| Compound | Space group | Functional | Remark | Highest zone-center phonon [cm-1] |
|---|---|---|---|---|
| Ti2Sn3C5 | R3m | DFT (PBEsol) | without LO-TO splitting | 718 |